DFT results

r2SCAN+rVV10 run on tetragonal Ba4H4ICl3 (P4mm) finished: average Ba Bader charge = 1.50 e, average H Bader charge = -0.70 e, average I Bader charge = -0.73 e, average Cl Bader charge = -0.83 e
r2SCAN run on monoclinic Y6Ag2S (P21/c) finished: average Y Bader charge = 1.13 e, average Ag Bader charge = -2.50 e, average S Bader charge = -1.79 e
r2SCAN run on hexagonal Mo2Mn3Fe (P63/mmc) finished: average Mo Bader charge = 0.26 e, average Mn Bader charge = -0.04 e, average Fe Bader charge = -0.38 e
r2SCAN run on monoclinic K5NpO6 (C2/m) finished: average K Bader charge = 0.83 e, average Np Bader charge = 2.85 e, average O Bader charge = -1.17 e
r2SCAN run on HfTaMnFe (F-43m) finished: average Hf Bader charge = 1.37 e, average Ta Bader charge = 0.66 e, average Mn Bader charge = -0.86 e, average Fe Bader charge = -1.17 e
r2SCAN run on La3Ni8In (R3m) finished: average La Bader charge = 1.17 e, average Ni Bader charge = -0.47 e, average In Bader charge = 0.22 e
r2SCAN run on monoclinic AgAlSeS (Cc) finished: average Ag Bader charge = 0.40 e, average Al Bader charge = 2.29 e, average Se Bader charge = -1.30 e, average S Bader charge = -1.39 e
r2SCAN run on Na2CdRhF8 (Cmmm) finished: average Na Bader charge = 0.91 e, average Cd Bader charge = 1.49 e, average Rh Bader charge = 2.03 e, average F Bader charge = -0.67 e
r2SCAN run on X1 phase Y2SiO5 finished: average Y Bader charge = 2.28 e, average Si Bader charge = 3.31 e, average O Bader charge = -1.57 e
r2SCAN run on tetragonal Fe2Rh3 (I4/mmm) finished: average Fe Bader charge = 0.72 e, average Rh Bader charge = -0.48 e
r2SCAN run on rhombohedral KAsP2O8 (R-3) finished: average K Bader charge = 0.91 e, average As Bader charge = 3.06 e, average P Bader charge = 3.88 e, average O Bader charge = -1.47 e
r2SCAN run on hexagonal KLiSO4 finished: average K Bader charge = 0.90 e, average Li Bader charge = 0.91 e, average S Bader charge = 4.09 e, average O Bader charge = -1.47 e
r2SCAN run on tetragonal La4CoAg3 (P4/mmm) finished: average La Bader charge = 1.23 e, average Co Bader charge = -1.25 e, average Ag Bader charge = -1.23 e
r2SCAN run on Ra2Sn (Fm-3m) finished: average Ra Bader charge = 1.14 e, average Sn Bader charge = -2.29 e
r2SCAN+rVV10 run on orthorhombic AlP3N3Cl9 (Pmn21) finished: average Al Bader charge = 2.47 e, average P Bader charge = 3.35 e, average N Bader charge = -2.15 e, average Cl Bader charge = -0.67 e
r2SCAN+rVV10 run on orthorhombic Sr5As4 (Cmce) finished: average Sr Bader charge = 1.38 e, average As Bader charge = -1.73 e
r2SCAN run on orthorhombic HoFe6Ga6 (Immm) finished: average Ho Bader charge = 1.51 e, average Fe Bader charge = -0.09 e, average Ga Bader charge = -0.16 e
r2SCAN+U run on trigonal KCaUBr6 (P-31c) finished: average K Bader charge = 0.87 e, average Ca Bader charge = 1.57 e, average U Bader charge = 2.03 e, average Br Bader charge = -0.75 e
r2SCAN run on orthorhombic Sc2O3 (Pna21) finished: average Sc Bader charge = 2.08 e, average O Bader charge = -1.39 e
r2SCAN run on orthorhombic La8In2Sn (Immm) finished: average La Bader charge = 0.70 e, average In Bader charge = -1.85 e, average Sn Bader charge = -1.89 e
r2SCAN run on monoclinic HfZrTiNi4As4 (Pm) finished: average Hf Bader charge = 1.61 e, average Zr Bader charge = 1.61 e, average Ti Bader charge = 1.46 e, average Ni Bader charge = -0.19 e, average As Bader charge = -0.98 e
r2SCAN run on orthorhombic MgAg8Sn2 (Immm) finished: average Mg Bader charge = 1.58 e, average Ag Bader charge = -0.27 e, average Sn Bader charge = 0.30 e
r2SCAN run on monoclinic FeNi2 (Cm) finished: average Fe Bader charge = 0.32 e, average Ni Bader charge = -0.16 e
r2SCAN run on Mg3Pt2Sn (Pmc21) finished: average Mg Bader charge = 1.56 e, average Pt Bader charge = -2.54 e, average Sn Bader charge = 0.38 e